Within ωB97X, SrSnS2 [Pm] (on the lattice of SrGeS2) is found to have a calculated smallest direct gap of 4.948 eV.